According to PET-OMat-S (machine-learned potential), WCo7 (space group I4/mmm) has a volume of 11.3 A^3/atom.
At the SevenNet-l3i5 (machine-learned potential) level, Ga2Hf3 (space group P4/mbm) shows a volume of 19.4 A^3/atom.